With r2SCAN+rVV10, we obtain for chalcopyrite zinc silicon arsenide (elements: As and Si) a ΔE for the lowest-energy As↔Si site swap of 1.79 eV.